First-principles data

| compound | method | remark | reaction energy with each species adsorbed separately [eV] |
|---|---|---|---|
| elementary step cyclo[C(C)CHCHCHCH]* → cyclo[C(C)CCHCHCH]* + H* on the Ru(0001) surface | rev-vdW-DF2 | not checked against measurements | 0.26 |